antiparallel bilayer of GaSe-type AlSe on GaSe in AbbA BaaB stacking, sites lettered from the bottom, anions in capitals, strained to a common lattice
functional: LDA
remark: not checked against measurements
distance from the top atomic plane of the lower layer to the bottom atomic plane of the upper layer: 3.174 Å
out-of-plane potential difference (top minus bottom, in vacuum): 35.7 mV
interlayer shear phonon frequency with the layers treated as rigid: 13.9 cm-1
interlayer breathing mode frequency in the rigid-layer approximation: 27.8 cm-1